DFT results

compound & space group & theory & remark & result \\
\hline
NiCoFe5 & #8 & PET-OMat-S (machine-learned potential) & without LO-TO splitting & maximum zone-center phonon frequency (no LO-TO splitting) 288 cm⁻¹ \\
Bi2Ca2RbCs & #99 & DFT-HSE06 & - & calculated direct gap E_g,dir 1.742 eV \\